formula  system  functional  remark  Bader charge q of the aluminum atom [e]  total ligand charge by Bader partitioning [e]  outward shift of the Al atom [Å]  minimum bond length of the Al atom to the surface [Å]  remaining back-bond count of the Al atom to the surface
non-crystalline AlF3  top Al atom (originally bonded to 5 F) carrying 3 I (the surface has 3 F fewer), A = 1.39 nm² per surface cell  r²SCAN+rVV10  a state may be metastable; one site of one small amorphous model  2.33  -2.10  1.19  1.74  1